According to r2SCAN+U+rVV10, the (011) surface of Na2CuCr2O8 (space group P-1) has a surface energy γ of 0.38 J/m^2.

At the r²SCAN level, a (210) slab of ZrNi4Zn (space group No. 216) (spin-restricted) shows a surface energy γ of 2.35 J/m^2.

According to r2SCAN+D4, a (001) slab of Nb2S (space group No. 12) has a surface energy γ of 1.05 J/m^2.

According to PBEsol, a (120) slab of VMo9As8 (space group No. 83) has a surface energy γ of 1.59 J/m^2.

According to r²SCAN, a (10-13) slab of LiVO2 (space group No. 194) has a surface energy γ of 2.06 J/m^2.

According to r2SCAN+rVV10, a (210) slab of CdTe2 (space group No. 205) has a surface energy γ of 0.43 J/m^2.

At the r²SCAN level, a (100) slab of Gd8AgGa7O24 (space group No. 11) shows a surface energy γ of 1.35 J/m^2.

According to r²SCAN, a (201) slab of GdYFe2O6 (space group No. 26) has a surface energy γ of 1.47 J/m^2.

According to r²SCAN, a (101) slab of Fe4GaB4 (space group No. 71) has a surface energy γ of 1.96 J/m^2.

At the r²SCAN level, a (211) slab of beta-PdCu shows a surface energy γ of 1.81 J/m^2.

At the r2SCAN+rVV10 level, a (012) slab of Cs2AgVS4 (space group No. 70) shows a surface energy γ of 0.27 J/m^2.

At the r²SCAN level, a (100) slab of KBaB6Se (space group No. 20) shows a surface energy γ of 0.18 J/m^2.